First-principles data

At the GGA-PBEsol level, substitutional Sn on the As site in LiMnAs (P4/nmm, #129) (12.5% Sn doping) (remark: not the ground state) shows a density of electronic states g(E) within roughly 0.4 eV on either side of the Fermi level of 0.622 states/eV per atom, a spin polarisation in the vicinity of the Fermi level of -23.67 %, a total magnetization of the cell of 15.86 Bohr magnetons and a largest on-site spin moment of 2.118 Bohr magnetons.
At the HSE06 level, a neutral interstitial Li atom in beta-Sn₃N₄ (P6₃/m, #176) (28 atoms/cell) shows a calculated max. energy gap near EF of 0.696 eV and a calculated ε(lowest unoccupied) − ε(highest occupied) of 0.000 eV. Experimentally, undoped Sn3N4 (γ, spinel, Fd-3m) has a band gap of 1.55 eV.
At the RPBE level, the ZrTaMo(010) surface (Cmmm, #65) (d_slab = 13.9 Å) shows an electron work function of 4.08 eV.
According to PET-MAD-S 1.6+D3(BJ) (machine-learned potential), an ultrathin sheet of Zn₂PBr (P3m1, #156) (1 monolayer) has a formation energy from the elements of -0.48 eV atom⁻¹.
According to GGA-PBEsol, In₂CS (P3m1, #156) (remark: doubtful) has a G_VRH of 31.20 GPa, an isotropic Young's modulus in the Voigt–Reuss–Hill (VRH) scheme of 82.02 GPa, an elastic tensor component C11 of 135.1 GPa, an elastic tensor component C12 of 61.98 GPa, an elastic tensor component C13 of 33.26 GPa and an elastic tensor component C33 of 137.1 GPa.
According to WC, the BiSbSeTe₂(010) surface (Cm, #8) (d_slab = 8.5 Å) (remark: doubtful: it includes the strain energy of another functional's geometry) has a surface energy γ of 0.49 J/m^2.
According to CHGNet 0.3.0 (machine-learned potential), the 2H-LiNbS₂(112̄0) surface (P6₃/mmc, #194) (d_slab = 8.3 Å) has a surface energy γ of 0.83 J/m^2.
At the GGA-PBEsol level, the (010) surface of VO2 (Pnma) (5.7 Å film) shows a magnetic moment of 0.33 μ_B/atom.
According to revPBE, a film, in (110) orientation, of GaSb (≈9 Å thick, Sb → N substitution at the outermost Sb sites) has a density of electronic states g(E) within roughly 0.2 eV on either side of the Fermi level of 0.656 states/eV per atom.
At the HSE06@PBE level, the (11-20) surface of Al3P2As (P3m1) (3.9 Å film) shows a calculated Eg of 2.90 eV.
At the GGA-PBEsol level, anticotunnite Na₂S shows a calculated max. energy gap near EF of 2.153 eV and a calculated ε(lowest unoccupied) − ε(highest occupied) of 2.153 eV.
According to HSE06@PBE, an ultrathin sheet of YBiTe₃ (R3m, #160) (2-layer slab) (remark: doubtful) has a valence band maximum below the vacuum level of 6.36 eV.
According to GGA-PBE, the TiNbMo₂(010) surface (Imm2, #44) (d_slab = 8.8 Å) has an electron work function of 4.44 eV.
According to GGA-PBEsol, substitutional P on the S site in a sheet of MoSSe (+1% in-plane biaxial strain, 1 in 12 substituted) has a total magnetization of the cell of 1 Bohr magnetons and a largest on-site spin moment of 0.200 Bohr magnetons.
According to PET-OMAD-S (machine-learned potential), a neutral Cu antisite on the Ge site in stannite-type Cu₂ZnGeTe₄ (-0.5% biaxial epitaxial strain on (001) (ordered-phase indexing), 32-atom simulation cell, elemental phases as reference) has a formation enthalpy of 0.62 eV.
According to PBEsol+D3, ordered Ca₃Sn₀.₅Ge₀.₅O (Fm3̄m, #225) has a bulk modulus B0 of 64 GPa.
According to r²SCAN, In4NPAs2 (R3m) (remark: doubtful: it includes the strain energy of another functional's geometry) has a formation energy from the elements of -0.14 eV atom⁻¹.
According to GGA-PBEsol, a neutral vacancy on the Mg sublattice (14-fold site) in Mg₃Li₂Au (P3̄m1, #164) (36-site supercell, all Δμ = 0 relative to the elemental phases) has a formation enthalpy of 0.76 eV.
At the Stillinger-Weber (force field) level, the (11-20) surface of Zn2SSe (P3m1) (7.9 Å film) shows a surface energy γ of 1.04 J/m^2.
At the r²SCAN level, Ag₂BC (P6̄m2, #187) shows a D_calc of 7.416 g cm⁻³, an average distance from each atom to its closest neighbor of 2.055 Å, a mean B–neighbor distance (2 nearest neighbors) of 1.426 Å and a mean C–neighbor distance (2 nearest neighbors) of 1.426 Å.
According to r2SCAN+rVV10, Pb₂CaWO₆ (I4/m, #87) has a formation energy from the elements of -2.20 eV atom⁻¹.
According to GGA-PBE, the ordered Mg₀.₅Zn₀.₅S₀.₅Se₀.₅(112̄0) surface (P3m1, #156) (d_slab = 8.1 Å) has an average distance from each atom to its closest neighbor of 2.372 Å, a slab thickness d between the centres of the outermost atoms of 6.467 Å and a minimum interatomic distance of 2.264 Å.
According to optB88-vdW, a sheet of SnSb2Te4 (R-3m) (2 layers) has a conduction band minimum below the vacuum level of 4.52 eV.
According to PBE+D3(BJ), HfSn₃Se₈ (P3̄m1, #164) (remark: doubtful: the gap is so narrow that the bands may be crossed or inverted) has a calculated Eg (direct) of 0.245 eV.
At the GGA-PBEsol level, Ag₃Al₄ (I4/mmm, #139) shows a density of electronic states g(E) within roughly 0.4 eV on either side of the Fermi level of 0.304 states/eV per atom.
According to MACE-MPA-0 (machine-learned potential), IrPt₄ (I4/m, #87) (remark: without LO-TO splitting) has a top zone-centre optical mode of 161 1/cm.
According to GGA-PBE, In2GaAlAs3P (Pmm2) has a D_calc of 4.706 g cm⁻³, an average distance from each atom to its closest neighbor of 2.502 Å, a unit-cell parameter a of 4.161 Å, a unit-cell parameter b of 8.349 Å, a lattice constant c of 5.912 Å and a mean As–neighbor distance (4 nearest neighbors) of 2.573 Å.
At the PET-OMAD-S+D3(BJ) (machine-learned potential) level, ordered Al₀.₂₅In₀.₇₅P₀.₅As₀.₅ (P1, #1) shows a formation energy from the elements of -0.21 eV atom⁻¹.
At the GGA-PBEsol level, the Y₂BiO₂(101) surface (I4/mmm, #139) (d_slab = 3.7 Å) shows a surface energy γ of 0.91 J/m^2.
According to LDA, the rock-salt PbTe(001) surface (d_slab = 19.7 Å) has a valence band maximum below the vacuum level of 5.03 eV. As measured, PbTe (Fm-3m) has an ionisation energy of 5 eV (photoemission threshold).
At the GGA-PBE level, the ordered NiSi₀.₅Ge₀.₅(010) surface (Pmc2₁, #26) (d_slab = 5.8 Å) shows a surface energy γ of 1.88 J/m^2.
According to PBEsol+D3(BJ), a neutral Al vacancy in jadeite (NaAlSi2O6) (C2/c) (40-atom cell) has a calculated max. energy gap near EF of 5.075 eV and a calculated ε(lowest unoccupied) − ε(highest occupied) of 0.000 eV.